Crystal & Space group & System & Method & Remark & Result \\
\hline
MgCd$_{2}$Te$_{3}$ & Cmc2$_{1}$ & - & HSEsol & - & calculated energy band gap 1.92 eV \\
γ-Fe$_{2}$SiO$_{4}$ & - & +1.5% biaxial strain in the (001) plane & PET-OMat-S (machine-learned potential) & - & strain energy per atom 2.128 meV/atom; mean in-plane stress (negative in compression) 2.018 GPa \\
TiSi & Cmmm & +3% biaxial strain in the (001) plane & PET-OMAD-S (machine-learned potential) & - & strain energy per atom 16.11 meV/atom; mean in-plane stress (negative in compression) 5.646 GPa \\
CsNaTa2O6 & P4/mmm & - & DFT-PBE & doubtful & lowest q = 0 optical phonon frequency ν$_{opt}$ (minus sign if imaginary) -167.7 cm⁻¹ \\